DFT results

## NbAg4 (I4/m), -2% biaxial strain in the (001) plane
HSE results
lowest optical-branch frequency at the BZ center (negative for an imaginary mode): 116.8 cm⁻¹

## AuSbAs (P3m1)
HSE results
density of electronic states g(E) within roughly 0.2 eV on either side of the Fermi level: 0.372 states/eV per atom
average Fermi velocity: 10.56 10⁵ m/s